DFT (r2SCAN) run on La2O6PdSi (space group P-1) finished: average volume per atom = 14.3 Å3/atom
r²SCAN+rVV10 run on YBiIrO5 (space group P-1) finished: calculated band-gap energy = 0.00 eV
r²SCAN+rVV10 run on rock-salt silver iodide finished: bulk modulus B = 43 GPa; vs experiment: bulk modulus 26 GPa (B1, 298 K, high-pressure phase, extrapolated to zero pressure, Birch-Murnaghan fit with K0' assumed 5.4, high-pressure X-ray diffraction)
r²SCAN+U+rVV10 run on FeAsO4 (space group C2221) finished: net magnetic moment μ = 0.00 μB per atom
r²SCAN+rVV10, quasi-harmonic to first order run on Cs2Te (space group Fm-3m) finished: mean linear thermal expansion coefficient at 300 K from r2SCAN = 23.5 10⁻⁶/K, mode-averaged Grüneisen parameter at 300 K calculated with the r²SCAN functional = 1.16, thermal pressure coefficient αK_T at 300 K calculated with r²SCAN = 0.82 MPa/K
DFT (r2SCAN) run on ScMg2Si2 (space group P4/mbm) finished: average volume per atom = 18.9 Å3/atom
r²SCAN+rVV10 run on O7Ru2V (space group Pnma) finished: largest site-resolved magnetic moment = 0.95 Bohr magnetons, magnetic polarization J = 0.00 T, absolute DOS spin polarization at E_F = 0.00 %, energy change from FM to the most stable non-FM ordering = -80 meV per magnetic atom
DFT (PBEsol) run on La2Mn3P4Pd9Te3 (space group P-6) finished: net magnetic moment μ = 0.00 μB per atom
DFT (r2SCAN) run on ZnScNb2N5 (space group Cm) finished: largest site-resolved magnetic moment = 0.09 Bohr magnetons, magnetic polarization J = 0.01 T, absolute DOS spin polarization at E_F = 1 %
r²SCAN+U run on Cu3O5V (space group C2/m) finished: mass density = 4.78 g cm⁻³, density of states at the Fermi level = 0.191 per eV per atom
r²SCAN, by a search for non-collinear orders run on Cr3Ge2Tb13Te12 (space group P4mm) (remark: 4f moments left out) finished: net moment μ_net with unconstrained spin directions = 4.03 μB per formula unit
DFT (r2SCAN) run on Rb3Rh4F16 (space group P-4m2) finished: formation enthalpy = -2.13 eV/atom